Simulation summary

Within r2SCAN+rVV10, CsTl$_{2}$Zn$_{2}$Cl$_{7}$ (R32) is found to have a minimum zinc–chlorine bond distance d$_{min}$ of 2.23 Å, a minimum thallium–chlorine bond distance d$_{min}$ of 2.96 Å and a minimum cesium–chlorine bond distance d$_{min}$ of 3.42 Å.